Relaxed structures from a DFT study of an O vacancy near the interface of orthorhombic HfO2(100) on amorphous SiO2

They can include metastable forms and reference structures, such as a clean host or a free molecule. Learned potentials proposed many of the starting structures, and made any amorphous part.

A periodic cell (Hf100O347Si74, charge +1, net moment 1 μB), relaxed in HSE06:
521
Lattice="11.312 11.2991 0 -11.2096 11.2991 0 0 0 25.829" pbc="T T T"
O -1.605 7.974 0.006
O -0.072 10.214 0.024
O -1.565 19.257 0.007
O -0.061 21.51 0.047
O 2.881 6.004 0.148
O 6.764 12.38 0.132
O -6.32 7.635 0.217
O 4.951 7.632 0.225
O -4.512 12.367 0.179
O 2.926 17.307 0.163
O 0.358 6.773 0.311
O -4.018 8.841 0.251
O 7.249 8.846 0.275
O -1.939 13.185 0.253
O 9.323 13.216 0.314
O 0.396 18.061 0.31
O -8.83 10.905 0.38
O 2.47 10.923 0.385
O -6.346 15.433 0.414
O 4.931 15.457 0.413
Hf -8.825 13.127 0.944
Hf 2.451 13.14 0.949
Hf -2.14 15.401 0.943
Hf -2.178 4.126 0.954
Hf 1.099 4.973 0.976
Hf 1.14 16.259 0.967
Hf -7.713 9.29 1.085
Hf 3.557 9.287 1.083
Hf -0.005 8.574 1.189
Hf 0.038 19.859 1.196
Hf 4.619 5.858 1.29
Hf -4.453 10.665 1.27
Hf 6.804 10.69 1.253
Hf 4.671 17.173 1.299
Hf -3.062 7.382 1.394
Hf -0.784 11.908 1.419
Hf 10.463 11.903 1.448
Hf -5.336 14.084 1.357
Hf 5.926 14.1 1.351
Hf -3.017 18.668 1.404
O -2.498 10.711 1.743
O 8.749 10.71 1.757
O -7 12.898 1.769
O 4.274 12.913 1.788
O -0.349 14.988 1.839
O -0.393 3.712 1.851
O -4.703 6.198 1.879
O 1.862 8.43 1.886
O -4.656 17.479 1.876
O 1.904 19.722 1.886
O 0.939 1.09 2.445
O 2.01 3.385 2.432
O -5.964 10.049 2.392
O 5.314 10.053 2.39
O 0.993 12.391 2.44
O -3.546 14.615 2.414
O 7.716 14.628 2.413
O 2.059 14.69 2.432
O -1.378 7.909 2.55
O -2.405 5.596 2.57
O 3.187 5.562 2.639
O -7.113 7.872 2.641
O 4.155 7.872 2.643
O -2.355 16.882 2.571
O -1.329 19.198 2.555
O -0.263 10.193 2.662
O -4.761 12.308 2.731
O 6.514 12.316 2.714
O 3.246 16.862 2.652
O -0.222 21.485 2.677
O 0.714 6.13 2.935
O 0.763 17.421 2.936
O 7.479 8.63 2.989
O -3.789 8.667 2.964
O -8.253 10.68 3.013
O 3.021 10.685 3.021
O -5.927 15.312 3.018
O 5.338 15.316 3.018
O -1.495 1.629 3.114
O -1.446 12.919 3.096
Hf 0.257 2.84 3.61
Hf -4.228 5.1 3.638
Hf 2.417 7.3 3.607
Hf -6.63 11.806 3.594
Hf 4.643 11.812 3.596
Hf 0.306 14.133 3.605
Hf -4.178 16.393 3.639
Hf 2.463 18.594 3.608
Hf -2.018 9.665 3.701
Hf 9.232 9.653 3.713
Hf 3.415 4.059 4.006
Hf -0.998 6.283 4.013
Hf -5.629 8.557 3.957
Hf 5.635 8.555 3.959
Hf -10.005 10.832 3.978
Hf 1.263 10.836 3.97
Hf -3.293 13.104 4.012
Hf 7.967 13.109 4.015
Hf 3.468 15.358 4.011
Hf -0.948 17.574 4.015
O -0.958 4.229 4.518
O -5.455 6.504 4.477
O 5.806 6.5 4.478
O 1.251 8.753 4.495
O -3.188 11.059 4.524
O 8.071 11.06 4.526
O -7.721 13.269 4.455
O 3.542 13.268 4.458
O -0.906 15.522 4.517
O 1.301 20.049 4.501
O 0.51 1.284 5.012
O -1.731 8.079 5.04
O -6.214 10.319 5.006
O 5.051 10.318 5.008
O 0.564 12.583 5.009
O -3.937 14.855 5.044
O 7.323 14.859 5.045
O -1.678 19.372 5.048
O 2.741 5.806 5.101
O 2.79 17.105 5.108
O 1.669 3.538 5.207
O -2.826 5.81 5.196
O -7.333 8.053 5.24
O 3.929 8.052 5.24
O -0.584 10.341 5.24
O 1.722 14.836 5.21
O -2.775 17.105 5.199
O -5.049 12.595 5.309
O 6.21 12.597 5.303
O -0.536 21.636 5.25
O 0.175 6.517 5.716
O -4.338 8.795 5.668
O 6.926 8.796 5.676
O -8.8 11.05 5.707
O 2.459 11.05 5.709
O -2.079 13.325 5.745
O -6.555 15.552 5.71
O 4.707 15.554 5.713
O 0.225 17.812 5.72
O 9.178 13.326 5.75
Hf 0.071 8.601 6.249
Hf -2.195 4.074 6.278
Hf 4.553 6.321 6.261
Hf -4.437 10.853 6.262
Hf 6.824 10.853 6.264
Hf -8.917 13.094 6.26
Hf 2.345 13.092 6.26
Hf -2.143 15.37 6.278
Hf 4.602 17.622 6.263
Hf 0.122 19.896 6.255
Hf 1.355 5.116 6.644
Hf -3.18 7.402 6.58
Hf -7.627 9.641 6.6
Hf 3.636 9.642 6.598
Hf -0.89 11.929 6.594
Hf 10.368 11.929 6.598
Hf -5.378 14.169 6.647
Hf 5.881 14.17 6.649
Hf 1.406 16.412 6.648
Hf -3.127 18.699 6.584
O -4.869 6.214 7.106
O 1.91 8.528 7.126
O -4.814 17.512 7.106
O 1.96 19.828 7.132
O -0.366 3.965 7.159
O -2.623 10.793 7.159
O 8.636 10.793 7.166
O -7.1 13.04 7.176
O 4.161 13.041 7.177
O -0.316 15.263 7.162
O 0.825 1.137 7.574
O -1.402 7.935 7.622
O -5.872 10.207 7.628
O 5.39 10.207 7.629
O 0.877 12.437 7.574
O -1.349 19.233 7.63
O 3.14 5.646 7.673
O -3.604 14.73 7.698
O 7.654 14.731 7.699
O 3.191 16.945 7.677
O -2.522 5.67 7.81
O -7.004 7.949 7.844
O 4.26 7.949 7.84
O -0.266 10.176 7.795
O -2.466 16.968 7.817
O -0.216 21.475 7.802
O 1.983 3.381 7.902
O -4.713 12.457 7.942
O 6.547 12.458 7.945
O 2.033 14.68 7.911
O 0.765 6.244 8.332
O -3.766 8.536 8.32
O 7.5 8.534 8.325
O 0.816 17.543 8.337
O -1.523 1.743 8.413
O -8.194 10.783 8.359
O 3.068 10.782 8.359
O -1.471 13.042 8.41
O -5.972 15.246 8.409
O 5.285 15.244 8.413
Hf 0.182 2.875 8.919
Hf -4.347 5.201 8.887
Hf 2.495 7.405 8.855
Hf -2.071 9.703 8.853
Hf 9.191 9.703 8.859
Hf -6.487 11.94 8.926
Hf 4.771 11.94 8.928
Hf 0.232 14.172 8.922
Hf -4.291 16.499 8.887
Hf 2.546 18.7 8.861
Hf -10.041 10.781 9.13
Hf 1.219 10.781 9.128
Hf -1.095 6.398 9.158
Hf -1.041 17.697 9.167
Hf 3.412 4.027 9.324
Hf -5.583 8.672 9.275
Hf 5.68 8.672 9.273
Hf -3.31 13.218 9.323
Hf 7.949 13.22 9.326
Hf 3.462 15.324 9.333
O 1.209 8.734 9.645
O -5.591 6.579 9.678
O 5.678 6.58 9.675
O 1.264 20.031 9.654
O -0.994 4.333 9.8
O -0.933 15.634 9.812
O -3.019 11.22 9.94
O 8.249 11.222 9.951
O -7.687 13.256 9.967
O 3.571 13.254 9.971
O 0.64 1.22 10.079
O 0.685 12.518 10.081
O 2.725 5.822 10.233
O -1.704 8.14 10.21
O -6.11 10.439 10.217
O 5.157 10.439 10.214
O 2.772 17.117 10.241
O -1.648 19.44 10.221
O -0.596 10.344 10.328
O -0.541 21.643 10.336
O -2.887 5.956 10.369
O -3.935 15.004 10.382
O 7.321 15.003 10.382
O -2.83 17.254 10.376
O -7.395 8.176 10.532
O 3.87 8.175 10.521
O 1.596 3.539 10.584
O -5.049 12.755 10.587
O 6.212 12.753 10.596
O 1.649 14.832 10.6
O -4.292 8.922 10.945
O 6.973 8.922 10.949
O -0.004 6.547 10.989
O -6.576 15.596 11.029
O 4.681 15.594 11.038
O 0.057 17.848 11.001
O -2.154 2.208 11.129
O -9.001 10.813 11.104
O 2.256 10.811 11.102
O -2.101 13.504 11.127
Hf 4.447 6.388 11.417
Hf 0.112 8.638 11.41
Hf 4.492 17.685 11.424
Hf 0.171 19.939 11.416
Hf -2.256 4.266 11.46
Hf -9.038 12.849 11.475
Hf 2.214 12.848 11.482
Hf -2.201 15.562 11.468
Hf -4.554 10.929 11.634
Hf 6.703 10.927 11.639
Hf -1.267 11.712 11.646
Hf 9.985 11.714 11.646
Hf 1.237 5.27 11.817
Hf -3.064 7.537 11.817
Hf 1.28 16.556 11.835
Hf -3.007 18.836 11.822
O -4.904 6.341 12.144
Hf -5.315 14.343 12.066
Hf 5.938 14.34 12.077
O -4.846 17.643 12.141
O 1.797 8.204 12.285
Hf -7.934 9.472 12.307
Hf 3.316 9.461 12.303
O 1.847 19.53 12.315
O -0.439 3.993 12.464
O -0.395 15.285 12.489
O 0.285 1.487 12.578
O -2.827 11.051 12.558
O 8.43 11.052 12.568
O 0.337 12.783 12.581
O 3.006 5.807 12.805
O 3.046 17.111 12.814
O -1.4 8.163 12.857
O -0.306 10.291 12.901
O -7.75 12.302 12.933
O 3.502 12.307 12.937
O -1.336 19.459 12.874
O -0.258 21.601 12.912
O -2.501 5.785 12.956
O -6.1 10.357 13.044
O 5.15 10.353 13.036
O -2.446 17.088 12.962
O -5.133 12.564 13.086
O 6.117 12.559 13.101
O 1.914 3.284 13.204
O -6.66 7.715 13.161
O 4.603 7.716 13.152
O 1.944 14.585 13.238
O -3.752 15.09 13.188
O 7.503 15.086 13.189
Si 0.303 2.887 13.352
Si 0.335 14.17 13.383
O -3.989 8.243 13.526
O 7.274 8.242 13.532
Si -5.176 7.204 13.556
Si 6.085 7.204 13.554
O -6.66 14.722 13.551
O 4.589 14.722 13.56
O 0.8 5.831 13.745
Si -6.428 11.813 13.739
Si 4.818 11.803 13.741
O 0.844 17.14 13.761
Si -0.963 9.266 13.986
Si -0.907 20.572 13.991
Si -3.464 5.132 14.107
Si -3.411 16.433 14.111
O 2.701 9.839 14.18
O -8.537 9.851 14.202
Si 3.171 3.518 14.333
Si 2.271 6.121 14.293
Si 2.318 17.422 14.306
Si 3.214 14.815 14.352
O -4.79 5.984 14.597
O -4.742 17.283 14.595
O -0.208 2.726 14.825
O 0.293 8.716 14.823
O -0.219 13.976 14.837
O 0.35 20.066 14.863
O 2.891 4.883 15.139
O -2.103 9.607 15.083
O 9.162 9.597 15.101
O 2.515 7.426 15.189
Si 1.862 8.915 15.185
O 2.944 16.187 15.152
O 2.557 18.729 15.207
Si 1.933 20.227 15.195
O -2.581 4.946 15.448
O 4.779 11.935 15.371
O -6.452 11.972 15.368
O -8.349 13.657 15.425
O 2.904 13.653 15.441
O -2.533 16.261 15.456
O -10.807 11.629 15.968
O 0.417 11.589 15.951
Si -0.167 1.824 16.146
Si -0.173 13.066 16.166
Si -7.112 13.132 16.315
Si 4.124 13.091 16.326
O -1.828 7.352 16.398
O -1.737 18.635 16.42
O 9.59 12.937 16.544
O -6.143 14.436 16.5
O 5.127 14.37 16.51
Si -2.122 8.943 16.573
O -1.716 12.876 16.593
Si -2.038 20.217 16.577
Si -1.889 5.768 16.67
O 1.76 9.52 16.712
Si -1.82 17.043 16.688
O 1.829 20.846 16.735
O -0.47 5.056 17.014
O -0.412 16.317 17.02
Si 0.514 10.463 17.138
Si 0.565 21.773 17.109
O 0.617 2.682 17.264
O 0.633 13.94 17.261
O -3.718 14.338 17.348
O -3.555 9.147 17.36
O 7.775 9.14 17.424
O -0.895 9.661 17.369
O 7.532 14.25 17.403
O -0.827 20.971 17.381
Si 6.062 14.791 17.748
Si -5.181 14.861 17.724
O -7.574 12.709 17.82
O 3.663 12.675 17.832
Si 8.839 13.48 17.845
Si -2.498 13.452 17.873
O -2.674 5.534 18.047
Si -0.143 3.866 18.067
Si -0.123 15.111 18.078
O -5.121 16.436 18.126
O 6.108 16.368 18.112
O -2.584 16.84 18.081
O 0.754 11.34 18.487
O -10.595 11.354 18.515
O -1.472 3.128 18.682
O -3.06 12.216 18.726
O 8.451 12.152 18.707
O -1.458 14.398 18.688
Si -4.23 8.894 18.838
Si -3.973 5.772 18.932
Si 7.141 8.858 18.901
O -5.685 14.041 19.017
O 5.572 13.955 19.035
Si -3.872 17.056 18.986
O -4.061 7.34 19.18
O -5.829 9.093 19.19
O 5.568 9.102 19.241
O 0.741 4.357 19.289
O 7.338 7.331 19.293
Si 4.226 13.105 19.306
Si -7.002 13.16 19.286
O 0.776 15.626 19.289
O 1.329 6.911 19.647
O 1.31 18.198 19.669
O 8.01 9.836 19.928
O -3.418 9.851 19.854
O 0.603 9.361 20.01
Si 0.332 10.933 19.993
Si -2.773 11.316 20.027
Si 8.649 11.287 20.01
Si 0.279 22.203 19.977
O -6.57 11.836 20.077
O 4.654 11.77 20.085
O 0.506 20.652 20.089
Si 1.2 5.46 20.341
O -1.205 11.22 20.302
O -7.956 13.98 20.328
Si 1.254 16.717 20.34
O -3.807 5.064 20.363
O 3.134 8.713 20.392
O -8.238 8.751 20.379
O 3.31 13.948 20.358
O -3.748 16.313 20.403
Si 1.589 8.235 20.539
Si -6.618 8.803 20.596
Si 4.73 8.775 20.623
Si 1.565 19.511 20.569
O 2.656 5.122 20.912
O 2.743 16.411 20.858
O 1.187 11.713 21.104
O -10.635 11.811 21.209
O 5.167 15.542 21.209
O -6.139 15.626 21.2
O 5.236 7.42 21.342
O -6.114 7.451 21.332
O -3.43 12.055 21.276
O 8.407 12.131 21.323
Si 3.553 3.896 21.398
Si 3.625 15.185 21.398
O 0.199 5.541 21.615
Si 6.664 15.887 21.648
O 0.286 16.785 21.639
O -6.305 9.942 21.708
O 5.091 9.907 21.723
Si -6.663 11.504 21.659
Si 4.775 11.474 21.673
Si -4.635 15.874 21.678
O 1.087 7.948 22.055
O -8.177 11.73 22.128
O 7.416 14.541 22.147
O 1.072 19.232 22.078
O -4.015 14.502 22.228
O 5.984 12.331 22.315
O 3.42 11.815 22.427
Si -4.108 12.913 22.422
Si 7.456 12.958 22.369
Si -9.69 12.002 22.549
O -5.654 12.422 22.526
Si 1.821 11.962 22.554
O -4.767 5.75 22.771
Si 0.468 6.631 22.794
O -4.699 17.027 22.816
Si 0.505 17.885 22.815
Si -5.801 7.003 22.863
Si 5.491 6.987 22.888
O 3.32 3.629 22.981
O 3.395 14.987 22.992
O 1.283 2.179 23.138
O 1.459 13.425 23.139
O 4.107 6.669 23.633
O 1.309 10.873 23.647
O 4.148 17.957 23.636
O -0.888 6.759 23.655
O -5.09 8.198 23.718
O 6.205 8.182 23.74
O -10.097 10.895 23.653
O -0.859 18.02 23.655
O 1.634 6.223 23.815
O -3.248 12.638 23.767
O 8.188 12.71 23.779
O 1.681 17.515 23.829
Si 2.454 2.844 24.107
Si 2.563 14.159 24.118
Si 2.838 6.947 24.637
Si 2.887 18.243 24.648
O -7.983 12.984 24.892
O 3.384 13.068 24.954
O 2.679 8.473 25.137
O 2.72 19.772 25.132
Si -1.1 6.433 25.247
Si -5.393 8.668 25.218
Si 5.882 8.662 25.232
Si -10.137 11.06 25.249
Si 1.173 11.059 25.231
Si -3.331 13.196 25.254
Si 7.965 13.229 25.271
Si -1.066 17.715 25.253
O 1.873 3.569 25.486
O -0.613 4.791 25.513
O 1.915 14.877 25.476
O -0.575 16.077 25.512
O -6.063 10.089 25.61
O 5.211 10.088 25.602
O -3.804 14.7 25.609
O 7.472 14.726 25.604
O 0.652 12.522 25.743
O 0.562 1.224 25.762
O -2.65 5.891 25.795
O -2.613 17.173 25.8
